crystal; space group; system; functional; remark; result
near-interface V_O in a HfO₂/SiO₂/Si(110) heterostructure; -; 1.6 Å into the amorphous SiO2 from interface 2, the first interface of SiO2 with HfO2, at a site bonded to 2 Si; HSE; one site in one model; "net spin moment of the cell at charge +1 1 Bohr magnetons; shortest Si-Si distance across the vacancy in charge state +1 4.12 Å; largest Hirshfeld atomic magnetic moment, on Si, in charge state +1 0.66 Bohr magnetons"
AlN(0001) fully covered by NH₂ and NH₃ in a 3:1 ratio, one per top Al site; -; reaction N-H* + MoCp2H2 → N-MoH2(C5H5)* + CpH (MoCp2H2 = bis(cyclopentadienyl)dihydridomolybdenum), 1.00 nm² cell; optB88-vdW//r2SCAN+rVV10; "not checked against measurements; other bonds change too; the gaseous product is hardly bound there; the polar slab has an unscreened field"; final-state energy with products adsorbed, relative to reactants at infinite separation 1.53 eV
Hf-N bond breaking by aqueous HCl etchant on surface-oxidized Hf nitride (surface cluster model Hf(OH)₃-NH₂); -; 3 further explicit waters, etchant at 1 mol/L, its parts already together, a path on which the metal first binds the new group; PBE0-D3(BJ)/SMD//B3LYP-D4; "this method missed its lab check; includes the metal's uptake of water; the metal may hold too few waters"; "relative Gibbs energy of the pre-reactive complex (25 °C, separated reactants as zero) -151.4 kJ mol⁻¹; Gibbs free energy change at 25 °C from the separated reactants to transition state 1 (Hf-Cl bond-forming step) -106.8 kJ mol⁻¹; Gibbs free energy of the intermediate (bond intact, new non-water ligand on the metal) relative to the separated reactants at 25 °C -147.5 kJ mol⁻¹; free energy of the second transition state (Hf–N bond breaking and hydrogen transfer) with respect to the isolated reactants at 25 °C -93.6 kJ mol⁻¹; G(product complex) − G(separated reactants) at 25 °C -145.4 kJ mol⁻¹"
clean (111) facet of Cu; -; "reaction HfCp(NMe2)3 → Hf(C5H5)(NMe2)2* + NMe2* (HfCp(NMe2)3 = (cyclopentadienyl)tris(dimethylamido)hafnium) at a full inhibitor layer of butanethiol (bound by BuSH → C4H9S* + ½ H2; 6.1 per nm²), 1.48 nm² cell, gas at 10 Pa"; transition-state theory on rev-vdW-DF2//r2SCAN+rVV10; "not checked against measurements; a surface atom is drawn up, over an unknown barrier; from a constrained structure, not a true saddle; includes a rearrangement of the surface; the final products' energy is unknown; the inhibitors move aside, over an unknown barrier; with estimated vibrations"; "log10 of the site-normalized net reaction rate in s⁻¹ at 150 °C, with competing channels neglected -32.8; log10 of the site-normalized net reaction rate in s⁻¹ at 250 °C, with competing channels neglected -27.6; log10 of the site-normalized net reaction rate in s⁻¹ at 350 °C, with competing channels neglected -24.0"
a-SiO₂ terminated by OH at an areal density of 4.1 nm⁻²; -; band of the rock of SiH3 bonded to O (2 modes per cell) at the reacting site before the step O-H* + O-SiH3* → (O)2SiH2* + H2 (earlier: SiH3(NiPr2) binds at O-H and loses NiPr2 as HNiPr2), 1.5 nm² cell; GGA-PBEsol; "not checked against measurements; one small patch, and a learned potential made the glass; less sure, as it couples to atoms that were held"; IR band intensity per simulation cell (electric field along the surface normal) 18 km/mol
bare β-Si3N4(0001); -; "surface N atom (bonded to 2 Si, and to Zn of the adsorbate; 0.2 Å below the adsorbate-free surface's top heavy atom; N-Si 1.69 to 1.73 Å, N-adsorbate Zn 1.95 Å) beside reacted ZnEt2 (split into C2H5Zn (on N and Si) and C2H5 (on Si)), coverage 0.67 per nm²"; r2SCAN on r2SCAN+rVV10 geometries; "the surface is metastable, as it has a lower form; other products may be lower"; "N Bader charge (ground state) -2.08 e; QTAIM charge of N in the presence of the core hole, including the hole's charge -1.60 e"
aqueous C2H5O2⁻; -; "singlet, protonated at alcohol O; ligand, in any protonation state: ethylene glycol"; ωB97M-V/SMD//B3LYP-D4 with no outer waters; -; "HOMO energy -8.257 eV; LUMO energy (may be a diffuse state) 1.366 eV; Gibbs energy of solvation in a continuum solvent -303.5 kJ mol⁻¹; total dipole moment (COM origin) 5.47 D"
the CsCl-type IrAl(110) / 7.9 O atoms per nm² / CsCl-type IrAl(110) junction; -; listed from the bottom up, close-packed rows parallel; PBEsol + Landauer transport; "the same calculation in r2SCAN missed its lab check on sharp joins of pure metals; an idealized interface; a lower structure may exist"; "ASR (area-specific resistance) 10.1 fΩ m²; ⟨R⟩, average electron reflection probability 76.5 %; Landauer–Büttiker conductance per unit area 0.07558 ×10¹⁵ S/m²"
ion-pair process e⁻ + HfCl₄(CO) → [HfCl₄]⁻ + [CO]⁺ + e⁻ (gas phase); -; -; ωB97M-V//ωB97X-D3(BJ); not checked against measurements; thermodynamic threshold energy at 0 K 13.27 eV
tetragonal perovskite BaTiO₃; -; N_O, on the 2c site with 2 Ti neighbours at a mean 1.99 Å; r²SCAN; "the perfect host is probably unstable at 0 K; this charge state isn't settled"; Bader charge on N for defect charge state q = +3 -0.23 e
Co; P6₃/mmc; (1 1 2̄ 10) face, unreconstructed, vicinal to (0001); RPBE on rescaled PBEsol geometries; not checked against measurements; surface energy 2.19 J m-2
TaN; P-6m2; free-standing 0.51 nm thick (10-10) film, 4 atomic layers, unlike faces with the top one Ta-terminated; r²SCAN; a lower magnetic state may have been missed; electronic density of states at the Fermi energy, N(E_F) 0.393 states/(eV atom)
the aqueous equilibrium [Ga(H2O)6]³⁺ + C3H4N2 ⇌ [Ga(C3H4N2)(H2O)5]³⁺ + H2O; -; ligand, in any protonation state: imidazole; PBE0-D3(BJ)/SMD//B3LYP-D4 with no outer waters; "the same calculation in ωB97M-V/SMD missed its lab check; the method's mean absolute error on like measurements is 8.8 log units"; log K for binding at 25 °C 6.8
amorphous oxide of In and Ga in the atomic ratio 1:1; -; "O atom (bonded to 1 In and 2 Ga; 3.48 Å from the defect) at an O vacancy (charge 0; the missing O was bonded to 1 In and 2 Ga; nearest metals Ga at 1.7 Å, Ga at 1.7 Å, In at 2.5 Å, In at 2.9 Å and Ga at 3.2 Å)"; r²SCAN; "not checked against measurements; a learned potential made the glass; with the core hole its sign may differ"; "O 1s binding energy shift in the initial-state approximation, relative to the O mean in the pristine film -0.47 eV; O 1s binding energy shift in the initial-state approximation, relative to the same atom without the defect 0.00 eV"
C vacancy in a stack of amorphous HfO2 between Ti3AlC(001) electrodes; -; 2.0 Å inside the electrode from interface 1, at a site bonded to 6 Ti, 7.2×10¹³ per cm²; r²SCAN; "one site in one model; the oxide holds a little charge at the Fermi level; only its sign was checked against measurements"; electron injection barrier shift (positive = EWF increase) 0.01 eV
reaction TiBr4* + Si* → TiBr3* + SiBr* on Si-terminated C54-TiSi2(111); -; -; harmonic transition-state theory on rev-vdW-DF2; "this method missed its lab check on barriers; the surface itself rearranges; the barrier may be too low, as DFT didn't follow the whole path"; "log10 of the forward reaction rate per site in s⁻¹ at unit coverages and 200 °C 8.9; log10 of the forward reaction rate per site in s⁻¹ at unit coverages and 300 °C 9.5; log10 of the forward reaction rate per site in s⁻¹ at unit coverages and 400 °C 10.0"
the gas-phase reaction SiMe3(OMe) + H2O → SiMe2(OH)(OMe) + CH4; -; -; transition-state theory on ωB97M(2)//PBE0-D3(BJ); "not checked against measurements; the barrier from the reactants' complex may be much higher"; "log10 of the pseudo-first-order rate coefficient (s⁻¹) at 200 °C under 100 Pa of the co-reactant -18.6; log10 of the pseudo-first-order rate coefficient (s⁻¹) at 300 °C under 100 Pa of the co-reactant -15.0; log10 of the pseudo-first-order rate coefficient (s⁻¹) at 400 °C under 100 Pa of the co-reactant -12.5"
gas-phase unimolecular decomposition of the MoSF cation to MoS + F⁺; -; -; ωB97M-V//ωB97X-D3(BJ); not checked against measurements; energy of dissociation at 0 K 14.66 eV
gaseous Ti(vinyl)Cl3; -; name: trichloro(vinyl)titanium; ωB97M-V//ωB97X-D3(BJ); -; "cation relaxation energy (E_rearranged − E_neutral geometry) -1.82 eV; energy of the optimised anion relative to the vertically formed anion -0.50 eV"
reaction Mo(PhEt)2* → Mo(cyclo[C(CHCH3)CHCHCHCHCH])(PhEt)* + H* on Mo(110) precovered with 0.6 PhEt per nm²; -; 1.75 nm² cell, PhEt: ethylbenzene; r2SCAN+rVV10//rev-vdW-DF2; "the same calculation in rev-vdW-DF2 missed its lab check on clean surfaces' barriers; any barrier to entering the layer is left out"; apparent activation energy relative to the gas-phase reactant -1.99 eV
the gas-phase dissociative ionization e⁻ + Ir(MeCp)(C4H6) → Ir(C4H6)⁺ + MeCp + 2 e⁻; -; ligand: butadiene; PBE0-D3(BJ)//ωB97X-D3(BJ); not checked against measurements; thermodynamic threshold energy at 0 K 11.69 eV
amorphous In-Ga-Zn-O (In:Ga:Zn = 5:1:3); -; "Ga atom (bonded to 4 O; 3.21 Å from the defect) at interstitial H (charge -1; as H on metal; nearest metals Zn at 1.7 Å, In at 1.8 Å, Zn at 2.6 Å, Zn at 3.1 Å and Ga at 3.2 Å)"; LAK on r2SCAN geometries; "such values missed their lab check; a learned potential made the glass; usually not the lowest form at this charge"; nuclear quadrupole coupling constant C_Q of ⁷¹Ga 12.1 MHz
amorphous oxide of In and Zn in the atomic ratio 1:3; -; Zn atom (bonded to 4 O at 1.96 to 2.03 Å) (the lower in coupling of 2 such), defect-free, quenched sample 4; r²SCAN; "such values missed their lab check; a learned potential made the glass"; "zinc-67 quadrupolar coupling C_Q 9.2 MHz; quadrupolar asymmetry parameter η_Q 0.61"
CaPtSi; P2₁3; r2SCAN structure; r2SCAN + Boltzmann transport with a constant relaxation time; this method missed its lab check on Hall coefficients for a constant mean free path; ordinary Hall effect (OHE) coefficient at 295 K (weak field, negative for electrons) 11.6 ×10⁻¹⁰ m³/C